{"formula": "4H-SiC", "case": "V_Si–O_C complex, 4H polytype, charge -1, spin 1/2, on the hexagonal site of C and the quasi-cubic site of Si, about C1 symmetry, nucleus: Si with 4 C at 1.83 to 1.90 Å, 1.83 Å from the atom with the most spin", "xc": "PBEsol on HSE06 geometries", "spin density integrated over the atom's Voronoi cell [electrons]": 0.012}
{"formula": "Si", "case": "Cu_Si defect, charge +1, spin 1, about C3v symmetry, nucleus: Si with 4 Si at 2.36 Å, 7.7 Å from the atom with the most spin, mean of 6 alike", "xc": "r²SCAN on HSE06 geometries", "remark": "the ground state is unsure", "spin density integrated over the atom's Voronoi cell [electrons]": 0.013}
{"formula": "monoclinic HfO₂", "sg": "#14", "case": "Auᵢ defect, charge 0, spin 1/2, about C1 symmetry, nucleus: Hf with 7 O at 2.03 to 2.29 Å, 4.39 Å from the atom with the most spin", "xc": "r²SCAN on HSE06 geometries", "remark": "this charge is never the stable one", "spin density integrated over the atom's Voronoi cell [electrons]": 0.013}
{"formula": "beta-Si₃N₄", "case": "Ge_Si defect, charge -1, spin 1/2, about Cs symmetry, nucleus: Si with 4 N at 1.65 to 1.74 Å, 3.03 Å from the atom with the most spin, mean of 2 alike", "xc": "PBEsol on HSE06 geometries", "remark": "this charge is never the stable one", "spin density integrated over the atom's Voronoi cell [electrons]": 0.032}